[DFT (r2SCAN)] cubic V₆FeSi in Pm3̄: largest atomic moment = 1.51 μB, magnetisation = 0.00 T, size of the spin polarisation at Fermi level = 0.00 %, lead of parallel spins over the best other order = -5 meV per magnetic atom